Calculated properties

Formula & Symmetry & Functional & Result \\
\hline
Zr$_4$N$_3$ & R$\bar{3}$m & linear response in r2SCAN & λ 0.67 \\
MnTi & Pm$\bar{3}$m & revTPSS & volume per atom 13 Å³/atom \\